DFT results

At the GGA-PBEsol level, S on the Se site (site 7 of 8) in Sn2ZrHfSe8 (P3m1, no. 156) (1 in 32) (remark: doubtful: it includes the strain energy of another functional's geometry) shows a substitution energy of -0.39 eV.
According to HSE06, Ga substituting for Zn in Fe3ZnC (Pm-3m) (1 in 8) (remark: doubtful: the cells may differ in a second way, such as a distortion that only some of them made, so their differences needn't come from the stated change) has a substitution energy of -1.29 eV.
At the r²SCAN level, S on the Te site (6-fold site) in dipotassium tritelluride (Pnma, no. 62) (1 in 24) shows a substitution energy of 0.23 eV.
According to HSE06, Ir substituting for Ge in GeS2 (I-42d) (1 in 10) (remark: doubtful: it includes the strain energy of another functional's geometry) has a substitution energy of 2.37 eV.